Relaxed structures from a DFT study of As on N's site in Al7BN8 (Cm)

They can include metastable forms and reference structures, such as a clean host or a free molecule. Learned potentials proposed many of the starting structures, and made any amorphous part.

A periodic cell (Al42AsB6N47), relaxed in r2SCAN with forces of up to 0.47 eV/Å left:
96
Lattice="9.7657 0 0.0055 4.8829 -9.1373 0.0027 -0.0177 0 -10.5579" pbc="T T T"
N 8.006 -3.057 -10.54
Al 9.878 -3.111 -10.539
Al 7.366 -4.557 -9.658
N 10.362 -1.584 -9.655
Al 2.475 -1.468 -9.662
As 5.495 -7.67 -9.621
Al 7.746 -7.65 -9.64
N 10.374 -7.587 -9.626
Al 12.329 -7.579 -9.635
Al 2.466 -4.57 -9.63
N 10.372 -4.609 -9.613
N 5.481 -4.454 -9.645
Al 7.342 -1.6 -9.621
N 5.492 -1.539 -9.61
Al 4.951 -4.584 -7.859
Al 9.812 -4.553 -7.852
Al 4.928 -1.508 -7.853
Al 9.844 -1.518 -7.864
Al 9.911 -7.619 -7.809
N 3.033 -4.693 -7.798
N 7.897 -4.452 -7.803
N 7.921 -1.647 -7.799
N 3.013 -1.386 -7.802
N 8.008 -7.742 -7.738
N 12.707 -7.477 -7.712
Al 4.824 -7.592 -7.55
B 7.345 -9.133 -6.965
Al 7.378 -6.107 -6.971
N 10.579 -6.058 -6.987
B 12.186 -6.08 -6.962
B 7.322 -3.053 -7
Al 2.486 -3.043 -6.989
N 5.696 -3.037 -7.022
N 10.414 -3.044 -7.007
N 5.538 -0.025 -6.971
Al 7.358 -0.035 -6.95
N 5.534 -6.048 -6.903
N 0.822 -0.018 -6.934
N 12.744 -6.083 -5.366
N 7.859 -3.047 -5.411
N 2.979 -0.002 -5.376
Al 9.753 -9.134 -5.264
Al 9.755 -3.056 -5.3
N 3.135 -3.045 -5.269
Al 5.008 -3.031 -5.274
Al 4.877 -6.051 -5.205
N 8.01 -6.089 -5.238
Al 9.879 -6.09 -5.245
Al 0.131 -0.027 -5.198
N 8.022 -0.007 -5.236
Al 7.365 -7.578 -4.358
N 10.378 -7.637 -4.359
Al 12.26 -7.647 -4.353
Al 7.377 -4.591 -4.371
Al 2.482 -4.524 -4.372
N 5.504 -4.548 -4.353
N 10.372 -4.54 -4.363
Al 2.496 -1.565 -4.371
N 10.387 -1.59 -4.368
N 5.492 -1.495 -4.36
Al 7.368 -1.504 -4.368
N 5.485 -7.585 -4.338
Al 4.965 -7.627 -2.551
Al 9.821 -7.605 -2.591
Al 9.831 -4.586 -2.593
Al 4.956 -4.508 -2.608
Al 9.846 -1.57 -2.626
Al 4.941 -1.529 -2.592
N 12.812 -7.745 -2.511
N 7.908 -7.487 -2.518
N 7.926 -4.683 -2.532
N 3.044 -4.436 -2.534
N 3.034 -1.66 -2.533
N 7.927 -1.419 -2.535
N 10.59 -9.134 -1.782
N 10.43 -6.097 -1.753
N 5.717 -6.035 -1.794
N 0.663 -0.064 -1.793
B 7.36 -6.075 -1.732
Al 12.254 -6.088 -1.736
N 10.589 -3.072 -1.736
B 2.456 -3.047 -1.724
N 5.539 -3.02 -1.708
Al 7.379 -3.049 -1.704
Al 2.505 -0.009 -1.698
B 7.311 -0.016 -1.747
N 7.96 -6.059 -0.154
Al 9.627 -0.26 -0.16
N 7.767 -0.06 -0.159
Al 4.916 -5.854 -0.113
N 2.979 -3.037 -0.128
Al 9.843 -6.074 -0.021
N 12.829 -6.036 -0.004
Al 4.867 -2.981 0.002
N 3.255 -0.048 -0.021
Al 5.121 -0.016 -0.005

A periodic cell (Al42AsB6N47, charge +2), relaxed in r2SCAN with forces of up to 0.42 eV/Å left:
96
Lattice="9.7657 0 0.0055 4.8829 -9.1373 0.0027 -0.0177 0 -10.5579" pbc="T T T"
N 7.992 -3.084 -10.551
Al 9.862 -3.129 -10.532
Al 4.83 -2.982 -10.547
N 3.141 -0.017 -10.53
Al 12.266 -7.657 -9.815
Al 7.324 -1.623 -9.651
N 10.368 -7.598 -9.622
Al 7.329 -4.556 -9.642
N 10.337 -4.632 -9.607
Al 12.193 -4.586 -9.616
N 5.441 -4.462 -9.617
N 10.349 -1.596 -9.645
Al 2.462 -1.486 -9.634
N 5.471 -1.529 -9.62
As 5.234 -7.723 -9.547
Al 7.72 -7.66 -9.543
N 13.244 -7.955 -8.242
Al 9.785 -4.518 -7.859
Al 9.834 -1.541 -7.864
Al 9.935 -7.579 -7.804
Al 4.948 -4.559 -7.83
N 7.889 -4.464 -7.799
N 7.92 -1.763 -7.818
Al 4.974 -1.482 -7.85
N 3.061 -1.356 -7.778
N 8.021 -7.706 -7.7
N 3.006 -4.66 -7.735
Al 5.018 -7.65 -7.312
Al 7.48 -0.125 -7.073
N 10.531 -9.102 -7.004
N 10.641 -6.004 -6.961
B 7.333 -3.064 -7.012
Al 2.494 -2.957 -6.951
N 5.696 -3.027 -7.012
N 10.43 -3.043 -6.994
Al 7.406 -6.067 -6.939
N 5.554 -6.017 -6.878
N 0.916 -0.091 -6.887
B 2.513 -0.043 -6.908
B 12.097 -5.634 -6.754
N 7.914 -9.13 -5.358
N 12.736 -6 -5.399
N 7.867 -3.044 -5.414
Al 9.809 -9.112 -5.281
N 12.942 -9.106 -5.319
Al 9.757 -3.052 -5.287
Al 5.021 -3.01 -5.261
N 8.016 -6.071 -5.216
Al 9.87 -6.072 -5.205
Al 4.886 -5.998 -5.177
N 3.145 -3.02 -5.242
Al 0.157 -0.052 -5.16
N 5.48 -7.567 -4.363
N 10.393 -7.617 -4.365
Al 12.259 -7.631 -4.395
N 10.412 -1.597 -4.352
N 5.51 -1.472 -4.371
Al 7.38 -1.487 -4.41
Al 7.379 -7.57 -4.348
Al 7.381 -4.572 -4.347
Al 2.471 -4.455 -4.306
N 5.508 -4.523 -4.324
N 10.371 -4.527 -4.337
Al 2.524 -1.541 -4.338
N 12.789 -7.731 -2.555
Al 4.932 -7.625 -2.566
Al 9.812 -7.609 -2.596
Al 9.807 -4.585 -2.571
Al 4.948 -4.506 -2.584
Al 9.841 -1.579 -2.629
Al 4.941 -1.532 -2.599
N 7.917 -1.425 -2.578
N 7.893 -7.486 -2.506
N 7.904 -4.706 -2.504
N 3.036 -4.424 -2.504
N 3.032 -1.657 -2.499
N 5.688 -6.062 -1.761
Al 12.22 -6.081 -1.754
N 0.653 -0.051 -1.804
B 7.286 -0.061 -1.785
N 5.672 -0.002 -1.785
B 7.324 -6.1 -1.729
N 10.391 -6.101 -1.732
Al 7.363 -3.054 -1.714
N 10.576 -3.067 -1.72
B 2.443 -3.038 -1.701
N 5.526 -3.019 -1.695
Al 2.491 -0.003 -1.693
N 7.752 -0.114 -0.257
Al 9.602 -0.347 -0.216
N 7.852 -6.12 -0.091
Al 4.86 -5.827 -0.107
N 2.96 -3.043 -0.096
Al 9.787 -6.092 -0.011
N 12.787 -6.041 -0.014
Al 5.053 -0.022 -0.009

A periodic cell (Al42AsB6N47, charge +2, atomic moments summing to 1.3 μB), relaxed in r2SCAN with forces of up to 0.29 eV/Å left:
96
Lattice="9.7657 0 0.0055 4.8829 -9.1373 0.0027 -0.0177 0 -10.5579" pbc="T T T"
N 12.813 -6.091 -10.528
N 8.004 -3.066 -10.536
Al 9.877 -3.081 -10.536
Al 4.835 -3.001 -10.546
Al 12.239 -7.655 -9.697
N 10.34 -1.506 -9.653
As 5.673 -7.735 -9.628
Al 8.065 -7.627 -9.576
N 10.261 -7.582 -9.623
Al 2.462 -4.583 -9.6
Al 7.356 -4.557 -9.643
N 10.373 -4.589 -9.605
N 5.453 -4.51 -9.62
N 5.479 -1.555 -9.608
Al 7.334 -1.618 -9.614
Al 2.471 -1.473 -9.635
N 12.86 -7.841 -7.993
Al 9.785 -4.522 -7.852
Al 9.82 -1.521 -7.854
Al 4.949 -4.574 -7.822
N 7.887 -4.483 -7.8
N 7.912 -1.753 -7.795
Al 4.938 -1.506 -7.84
N 3.029 -1.363 -7.79
N 8.06 -7.732 -7.688
Al 9.988 -7.6 -7.742
N 3.013 -4.664 -7.733
Al 4.82 -7.627 -7.506
Al 7.377 -6.113 -6.957
N 10.628 -5.999 -6.953
B 7.328 -3.071 -7.004
Al 2.481 -2.969 -6.953
N 5.689 -3.045 -7.013
N 10.416 -3.032 -7.002
Al 7.395 -0.138 -6.993
N 0.861 -0.016 -6.963
N 5.572 -0.028 -6.959
N 5.519 -6.069 -6.924
B 2.495 0.001 -6.947
B 12.111 -5.7 -6.772
N 7.869 -9.134 -5.36
N 12.733 -6.021 -5.387
N 7.855 -3.051 -5.406
Al 9.762 -9.135 -5.254
N 12.917 -9.135 -5.265
Al 5.01 -3.024 -5.262
Al 9.745 -3.047 -5.292
N 8 -6.079 -5.229
Al 9.856 -6.072 -5.208
Al 4.883 -6.033 -5.211
N 3.135 -3.027 -5.244
Al 0.141 -0.022 -5.207
N 5.477 -7.57 -4.361
Al 7.364 -7.573 -4.354
N 10.375 -7.624 -4.366
Al 12.247 -7.643 -4.387
Al 7.373 -4.582 -4.359
N 10.392 -1.578 -4.376
N 5.496 -1.493 -4.354
Al 7.371 -1.497 -4.378
Al 2.475 -4.475 -4.317
N 5.5 -4.548 -4.341
N 10.369 -4.524 -4.344
Al 2.499 -1.548 -4.35
Al 4.941 -7.631 -2.591
Al 9.817 -7.603 -2.596
Al 9.82 -4.576 -2.582
Al 4.953 -4.509 -2.6
Al 9.84 -1.571 -2.64
Al 4.933 -1.543 -2.594
N 12.796 -7.739 -2.54
N 7.903 -7.482 -2.509
N 7.914 -4.696 -2.516
N 3.044 -4.434 -2.498
N 3.027 -1.666 -2.507
N 7.919 -1.42 -2.544
N 5.707 -6.068 -1.773
N 0.651 -0.05 -1.815
N 5.686 -0.003 -1.796
B 7.289 -0.042 -1.781
B 7.365 -6.089 -1.736
N 10.427 -6.093 -1.745
Al 12.25 -6.098 -1.741
Al 7.373 -3.051 -1.702
N 10.583 -3.061 -1.726
B 2.446 -3.04 -1.707
N 5.532 -3.03 -1.691
Al 2.494 -0.004 -1.703
Al 9.561 -0.263 -0.233
N 7.726 -0.069 -0.204
N 7.931 -6.066 -0.141
Al 4.877 -5.835 -0.148
N 2.964 -3.047 -0.09
Al 9.834 -6.025 -0.038
Al 5.109 -0.056 -0.029
N 3.207 -0.042 0

A periodic cell (Al42AsB6N47, charge +4), relaxed in r2SCAN with forces of up to 0.23 eV/Å left:
96
Lattice="9.7657 0 0.0055 4.8829 -9.1373 0.0027 -0.0177 0 -10.5579" pbc="T T T"
Al 5.04 -0.004 -10.551
N 12.921 -6.158 -10.459
Al 9.778 -6.028 -10.537
Al 4.898 -3.04 -10.537
N 8.03 -2.965 -10.538
Al 9.895 -2.977 -10.469
N 12.989 -9.089 -10.239
As 5.026 -8.693 -9.685
Al 7.737 -7.616 -9.662
N 10.342 -7.574 -9.623
N 5.517 -4.558 -9.633
Al 7.399 -4.5 -9.624
N 10.387 -4.548 -9.598
Al 2.558 -1.486 -9.623
N 5.537 -1.527 -9.64
Al 12.221 -7.542 -9.451
Al 2.501 -4.642 -9.533
Al 7.412 -1.574 -9.483
N 10.445 -1.379 -9.548
N 7.895 -7.727 -7.827
Al 9.843 -7.613 -7.798
N 3.056 -4.719 -7.753
Al 4.966 -4.588 -7.842
Al 9.829 -4.55 -7.815
N 7.924 -4.428 -7.798
Al 4.965 -1.514 -7.837
N 3.061 -1.409 -7.797
N 7.951 -1.676 -7.702
Al 9.865 -1.536 -7.726
Al 4.84 -7.689 -7.55
N 12.737 -7.447 -7.639
B 7.355 -9.124 -6.979
N 10.437 -9.136 -6.994
N 5.539 -6.111 -7.001
Al 7.379 -6.07 -6.99
N 10.578 -6.073 -6.984
Al 2.521 -3.072 -6.972
N 5.728 -3.052 -7.022
B 7.354 -3.054 -6.967
N 10.451 -3.069 -6.96
B 12.201 -6.081 -6.921
N 0.867 -0.043 -6.877
Al 7.371 -0.03 -6.921
N 7.926 -9.054 -5.488
N 7.876 -3.054 -5.369
Al 9.796 -9.11 -5.281
N 8.024 -6.051 -5.267
N 12.75 -6.056 -5.336
Al 4.878 -6.04 -5.269
N 3.175 -3.061 -5.251
Al 9.774 -3.068 -5.251
Al 5.039 -3.045 -5.272
Al 9.891 -6.055 -5.243
Al 0.132 -0.048 -5.157
N 8.03 -0.006 -5.205
Al 2.595 -1.467 -4.591
N 5.506 -7.564 -4.413
Al 12.257 -7.615 -4.423
Al 7.388 -7.55 -4.437
Al 7.378 -4.584 -4.355
N 10.472 -1.604 -4.385
N 5.494 -1.488 -4.377
Al 7.369 -1.52 -4.397
N 10.385 -7.609 -4.344
N 5.497 -4.577 -4.333
Al 2.49 -4.512 -4.327
N 10.386 -4.537 -4.298
N 2.974 -1.294 -2.756
Al 5.146 -7.56 -2.662
Al 4.806 -1.531 -2.654
Al 9.728 -7.489 -2.624
Al 9.808 -4.572 -2.555
Al 4.949 -4.52 -2.578
Al 1.104 -1.656 -2.638
N 12.745 -7.859 -2.473
N 7.851 -7.338 -2.538
N 7.901 -4.619 -2.489
N 7.674 -1.266 -2.475
N 3.037 -4.522 -2.406
B 11.774 -9.11 -2.294
N 0.684 -0.037 -1.879
N 10.413 -9.071 -1.83
B 7.348 -6.003 -1.751
Al 7.422 -8.96 -1.71
N 10.418 -6.085 -1.69
N 5.709 -6.045 -1.748
N 5.464 -2.989 -1.719
Al 7.308 -2.992 -1.685
Al 12.242 -6.193 -1.633
N 10.709 -3.172 -1.61
B 2.405 -3.523 -1.415
Al 8.754 -0.23 -1.39
N 7.866 -6.054 -0.122
Al 5.02 -6.003 -0.056
N 3.006 -3.128 -0.063
N 3.185 -0.014 -0.014

A periodic cell (Al42AsB6N47, charge -2), relaxed in r2SCAN with forces of up to 0.19 eV/Å left:
96
Lattice="9.7657 0 0.0055 4.8829 -9.1373 0.0027 -0.0177 0 -10.5579" pbc="T T T"
N 7.983 -3.073 -10.531
Al 9.854 -3.096 -10.544
N 10.369 -7.598 -9.651
Al 12.326 -7.589 -9.702
Al 2.471 -4.566 -9.697
Al 7.362 -4.574 -9.658
As 5.509 -7.66 -9.595
Al 7.759 -7.635 -9.641
N 10.372 -4.602 -9.639
N 5.481 -4.465 -9.642
N 5.478 -1.554 -9.605
Al 7.334 -1.614 -9.605
N 10.345 -1.575 -9.644
Al 2.461 -1.46 -9.642
N 3.028 -4.683 -7.876
Al 4.942 -4.602 -7.854
Al 9.809 -4.562 -7.875
Al 9.836 -1.523 -7.853
Al 9.906 -7.629 -7.832
N 12.694 -7.504 -7.796
N 7.894 -4.464 -7.804
N 7.915 -1.657 -7.783
Al 4.923 -1.52 -7.846
N 3.009 -1.392 -7.785
N 8.005 -7.747 -7.735
Al 4.8 -7.582 -7.504
Al 7.363 -6.114 -6.952
N 10.551 -6.068 -7.038
B 12.179 -6.093 -7.042
Al 2.491 -3.08 -6.985
B 7.327 -3.054 -6.989
N 10.415 -3.058 -7.013
N 5.693 -3.045 -7.02
B 2.47 -0.009 -6.957
N 5.536 -0.028 -6.979
N 5.519 -6.045 -6.853
N 0.816 -0.028 -6.929
Al 7.36 -0.017 -6.947
N 12.698 -6.091 -5.586
N 7.873 -3.049 -5.415
N 2.995 -0.018 -5.378
Al 9.775 -9.132 -5.257
Al 9.913 -6.097 -5.259
N 3.132 -3.091 -5.256
Al 9.776 -3.078 -5.292
Al 5.004 -3.044 -5.269
N 12.903 -9.114 -5.224
N 8.031 -6.098 -5.237
Al 0.127 -0.035 -5.192
Al 4.793 -6.061 -5.116
N 10.402 -7.639 -4.365
Al 7.389 -4.6 -4.362
N 10.399 -4.556 -4.367
N 5.536 -4.533 -4.36
Al 2.499 -1.592 -4.363
N 10.385 -1.599 -4.366
N 5.492 -1.503 -4.364
Al 7.372 -1.492 -4.364
N 5.518 -7.621 -4.349
Al 7.381 -7.59 -4.348
Al 12.327 -7.528 -4.285
Al 2.552 -4.659 -4.301
Al 4.862 -7.564 -2.593
Al 9.865 -7.62 -2.592
Al 4.854 -4.594 -2.643
Al 9.874 -4.579 -2.594
Al 4.921 -1.563 -2.591
Al 9.82 -1.551 -2.62
N 7.942 -7.48 -2.513
N 7.957 -4.701 -2.53
N 3.02 -1.587 -2.53
N 7.91 -1.494 -2.537
N 12.745 -7.965 -2.419
N 2.977 -4.221 -2.436
Al 12.346 -6.089 -1.931
N 10.473 -6.101 -1.776
N 5.765 -6.045 -1.779
N 5.677 -0.053 -1.766
N 0.637 -0.025 -1.804
Al 7.365 -9.105 -1.701
B 7.386 -6.079 -1.737
N 5.515 -3.072 -1.724
Al 7.358 -3.099 -1.71
B 2.444 -2.978 -1.707
N 10.553 -3.025 -1.721
B 7.294 -0.086 -1.735
N 7.989 -6.06 -0.153
Al 9.618 -0.252 -0.168
Al 9.876 -6.078 -0.054
N 12.828 -6.039 -0.083
Al 4.911 -5.848 -0.142
N 2.97 -2.987 -0.096
N 7.762 -0.11 -0.122
Al 4.858 -2.996 -0.009
N 3.228 -0.041 -0.01
Al 5.091 -0.035 -0.006

A periodic cell (Al42AsB6N47, charge -1, atomic moments summing to 0.4 μB), relaxed in r2SCAN with forces of up to 0.16 eV/Å left:
96
Lattice="9.7657 0 0.0055 4.8829 -9.1373 0.0027 -0.0177 0 -10.5579" pbc="T T T"
N 12.802 -6.073 -10.546
Al 9.867 -3.099 -10.538
N 7.997 -3.026 -10.529
Al 7.365 -4.54 -9.657
N 10.361 -1.579 -9.657
Al 2.476 -1.467 -9.659
As 5.539 -7.666 -9.622
Al 12.364 -7.671 -9.583
Al 7.795 -7.649 -9.638
N 10.363 -7.587 -9.63
Al 2.468 -4.584 -9.627
N 10.371 -4.601 -9.619
N 5.476 -4.453 -9.646
N 5.505 -1.532 -9.618
Al 7.377 -1.51 -9.579
Al 4.942 -4.585 -7.857
Al 9.803 -4.545 -7.854
Al 4.948 -1.511 -7.857
Al 9.798 -1.505 -7.87
Al 9.93 -7.611 -7.808
N 3.029 -4.65 -7.798
N 7.894 -4.497 -7.807
N 3.025 -1.377 -7.803
N 8.02 -7.749 -7.73
N 12.693 -7.346 -7.655
N 7.896 -1.792 -7.736
Al 4.791 -7.598 -7.55
Al 7.398 -0.033 -7.084
B 7.353 -9.133 -6.977
Al 7.372 -6.124 -6.973
N 10.564 -6.033 -6.979
N 5.682 -3.058 -7.016
B 7.324 -3.086 -6.993
Al 2.481 -3.021 -6.992
N 10.41 -3.033 -7.009
N 5.558 -0.022 -6.987
N 5.528 -6.053 -6.901
B 12.185 -6.035 -6.947
N 0.83 -0.018 -6.939
N 7.853 -3.079 -5.395
N 2.989 -0.002 -5.377
Al 9.768 -9.135 -5.285
N 12.737 -6.048 -5.342
Al 9.746 -3.055 -5.303
N 3.123 -3.039 -5.263
Al 4.996 -3.039 -5.279
N 8.017 -0.006 -5.298
Al 4.867 -6.053 -5.206
N 8 -6.092 -5.233
Al 9.869 -6.078 -5.247
Al 0.12 -0.023 -5.216
Al 7.366 -7.585 -4.359
N 10.375 -7.632 -4.378
Al 12.259 -7.645 -4.4
Al 7.37 -4.597 -4.357
Al 2.476 -4.514 -4.354
N 10.366 -4.532 -4.356
Al 2.493 -1.555 -4.373
N 10.386 -1.582 -4.377
N 5.489 -1.499 -4.38
Al 7.367 -1.505 -4.419
N 5.487 -7.588 -4.344
N 5.497 -4.551 -4.347
N 12.807 -7.738 -2.564
Al 4.958 -7.627 -2.563
Al 9.822 -7.601 -2.608
Al 9.828 -4.582 -2.588
Al 4.952 -4.506 -2.603
Al 9.835 -1.567 -2.635
Al 4.94 -1.527 -2.611
N 7.921 -1.428 -2.593
N 7.909 -7.485 -2.52
N 7.923 -4.68 -2.52
N 3.04 -4.433 -2.518
N 3.032 -1.659 -2.537
N 10.578 -9.132 -1.815
N 10.431 -6.097 -1.759
N 5.708 -6.033 -1.796
N 0.66 -0.063 -1.801
B 7.313 -0.015 -1.808
B 7.367 -6.066 -1.723
Al 12.257 -6.107 -1.732
N 10.584 -3.066 -1.736
B 2.457 -3.049 -1.716
N 5.538 -3.012 -1.715
Al 7.381 -3.026 -1.701
Al 2.504 -0.008 -1.701
N 7.762 -0.057 -0.292
N 7.966 -6.048 -0.163
Al 9.61 -0.257 -0.164
Al 4.901 -5.848 -0.117
N 2.983 -3.039 -0.127
Al 9.854 -6.073 -0.023
Al 4.879 -2.974 0.003
N 3.263 -0.054 -0.029
Al 5.139 -0.016 -0.021

A periodic cell (Al42AsB6N47, charge +1, atomic moments summing to 0.7 μB), relaxed in r2SCAN with forces of up to 0.43 eV/Å left:
96
Lattice="9.7657 0 0.0055 4.8829 -9.1373 0.0027 -0.0177 0 -10.5579" pbc="T T T"
N 12.859 -6.079 -10.539
Al 9.894 -3.099 -10.543
N 8.02 -3.048 -10.537
Al 7.844 -7.626 -9.659
Al 7.385 -4.544 -9.65
N 10.365 -1.551 -9.656
Al 2.485 -1.476 -9.659
As 5.527 -7.739 -9.575
N 10.333 -7.584 -9.63
Al 12.275 -7.595 -9.626
Al 2.482 -4.579 -9.619
N 10.388 -4.604 -9.618
N 5.495 -4.475 -9.625
N 5.482 -1.551 -9.609
Al 7.333 -1.604 -9.614
Al 9.815 -4.55 -7.852
Al 9.832 -1.521 -7.864
Al 9.904 -7.614 -7.8
N 3.034 -4.694 -7.795
Al 4.948 -4.565 -7.837
N 7.901 -4.448 -7.804
N 7.917 -1.641 -7.8
Al 4.921 -1.505 -7.848
N 3.008 -1.38 -7.802
N 7.987 -7.737 -7.75
N 12.682 -7.477 -7.724
Al 4.771 -7.55 -7.513
N 5.698 -9.129 -6.975
B 7.347 -9.129 -6.979
Al 7.375 -6.095 -6.969
N 10.572 -6.054 -6.986
B 12.174 -6.074 -6.959
Al 2.487 -3.041 -6.988
N 5.699 -3.028 -7.017
B 7.324 -3.049 -6.995
N 10.416 -3.039 -7.011
N 5.525 -0.019 -6.969
N 5.53 -6.033 -6.898
Al 7.344 -0.04 -6.946
N 12.741 -6.086 -5.371
N 7.856 -3.045 -5.412
N 2.968 0.001 -5.387
Al 9.746 -9.135 -5.259
Al 9.752 -3.055 -5.305
N 3.136 -3.049 -5.267
Al 5.009 -3.033 -5.269
N 8.009 -6.089 -5.242
Al 9.877 -6.086 -5.241
Al 4.874 -6.042 -5.196
Al 0.131 -0.019 -5.211
N 8.024 -0.003 -5.241
Al 7.369 -7.576 -4.359
N 10.375 -7.636 -4.361
Al 12.255 -7.647 -4.356
Al 7.382 -4.59 -4.371
Al 2.48 -4.527 -4.371
N 10.371 -4.535 -4.363
Al 2.498 -1.566 -4.376
N 10.389 -1.581 -4.386
N 5.491 -1.496 -4.36
Al 7.368 -1.501 -4.369
N 5.487 -7.58 -4.348
N 5.508 -4.55 -4.337
Al 4.96 -7.639 -2.571
Al 9.827 -7.606 -2.592
Al 9.837 -4.587 -2.594
Al 4.955 -4.511 -2.599
Al 9.85 -1.575 -2.642
Al 4.94 -1.536 -2.594
N 12.811 -7.755 -2.511
N 7.914 -7.487 -2.515
N 7.927 -4.692 -2.528
N 3.048 -4.446 -2.526
N 3.033 -1.668 -2.533
N 7.929 -1.417 -2.532
N 5.724 -6.065 -1.77
N 0.661 -0.064 -1.804
N 5.703 -0.003 -1.787
B 7.3 -0.018 -1.755
B 7.379 -6.081 -1.735
N 10.444 -6.097 -1.746
Al 12.267 -6.102 -1.735
B 2.459 -3.052 -1.727
Al 7.387 -3.051 -1.702
N 10.593 -3.07 -1.741
N 5.545 -3.027 -1.702
Al 2.506 -0.015 -1.707
N 7.959 -6.046 -0.159
Al 9.588 -0.286 -0.204
Al 4.936 -5.819 -0.124
N 2.982 -3.05 -0.124
N 7.748 -0.053 -0.148
Al 9.842 -6.057 -0.029
Al 4.868 -2.992 0.003
N 3.243 -0.051 -0.022
Al 5.118 -0.03 -0.012

A periodic cell (Al42AsB6N47, charge +3, atomic moments summing to 0.6 μB), relaxed in r2SCAN with forces of up to 0.37 eV/Å left:
96
Lattice="9.7657 0 0.0055 4.8829 -9.1373 0.0027 -0.0177 0 -10.5579" pbc="T T T"
Al 5.073 -0.01 -10.551
Al 9.768 -6.064 -10.531
N 12.853 -6.113 -10.482
Al 4.902 -3.043 -10.53
N 8.024 -2.985 -10.534
Al 9.892 -2.996 -10.463
N 13.01 -9.082 -10.203
As 5.178 -8.469 -9.722
Al 7.638 -7.684 -9.666
N 10.372 -7.589 -9.62
N 5.503 -4.573 -9.639
N 10.362 -4.572 -9.598
Al 7.386 -4.526 -9.629
Al 2.527 -1.489 -9.642
N 5.564 -1.535 -9.636
N 10.429 -1.424 -9.574
Al 12.259 -7.534 -9.46
Al 2.471 -4.636 -9.54
Al 7.444 -1.572 -9.476
N 7.913 -7.724 -7.822
Al 9.851 -7.613 -7.813
N 3.05 -4.713 -7.758
Al 4.963 -4.586 -7.847
Al 9.821 -4.546 -7.819
N 7.916 -4.427 -7.793
Al 4.968 -1.509 -7.848
Al 9.876 -1.524 -7.77
N 3.061 -1.403 -7.81
N 7.955 -1.679 -7.689
Al 4.852 -7.65 -7.58
N 12.738 -7.441 -7.629
B 7.353 -9.103 -6.988
N 10.44 -9.136 -6.994
N 5.545 -6.088 -6.978
Al 7.384 -6.072 -6.987
N 10.575 -6.069 -6.982
Al 2.517 -3.063 -6.983
N 10.447 -3.061 -6.967
N 5.725 -3.048 -7.023
B 7.355 -3.047 -6.969
B 12.199 -6.08 -6.923
N 0.852 -0.026 -6.891
Al 7.378 -0.025 -6.921
N 7.921 -9.048 -5.491
N 7.874 -3.054 -5.36
Al 9.797 -9.109 -5.285
N 8.02 -6.052 -5.257
Al 4.876 -6.038 -5.26
N 12.747 -6.048 -5.33
N 3.175 -3.057 -5.26
Al 9.772 -3.061 -5.259
Al 5.04 -3.042 -5.274
Al 9.887 -6.054 -5.243
Al 0.132 -0.04 -5.168
N 8.029 -0.004 -5.198
Al 2.595 -1.463 -4.6
N 5.496 -7.562 -4.397
Al 12.256 -7.611 -4.422
Al 7.376 -7.549 -4.424
N 10.474 -1.599 -4.392
N 5.501 -1.487 -4.375
Al 7.377 -1.516 -4.386
N 10.384 -7.608 -4.346
N 5.493 -4.57 -4.328
Al 7.373 -4.584 -4.346
Al 2.487 -4.504 -4.328
N 10.381 -4.532 -4.301
N 2.979 -1.296 -2.77
Al 4.812 -1.524 -2.65
Al 5.091 -7.572 -2.645
Al 9.725 -7.502 -2.623
Al 9.795 -4.576 -2.555
Al 4.949 -4.527 -2.57
Al 1.104 -1.659 -2.641
N 12.76 -7.845 -2.474
N 7.849 -7.346 -2.536
N 7.891 -4.624 -2.481
N 7.705 -1.269 -2.457
N 3.033 -4.518 -2.417
B 11.821 -9.103 -2.276
N 0.691 -0.044 -1.886
N 10.447 -9.071 -1.838
Al 7.425 -8.968 -1.708
N 5.689 -6.051 -1.74
N 10.397 -6.09 -1.699
B 7.329 -6.024 -1.732
N 5.462 -2.987 -1.72
Al 7.305 -2.995 -1.676
Al 12.217 -6.183 -1.64
N 10.705 -3.18 -1.617
B 2.402 -3.529 -1.417
Al 8.799 -0.292 -1.302
N 7.858 -6.088 -0.112
N 3.009 -3.134 -0.071
Al 4.965 -6.05 -0.031
N 3.238 -0.051 -0.037
